Computed values

- C5H4ClNO (Fdd2): r2SCAN+rVV10 CBM effective mass 2.80 mₑ
- MgCd₄O₅ (I4/mmm): r2SCAN electron effective mass in the ab plane 0.19 mₑ, electron effective mass along c 0.20 mₑ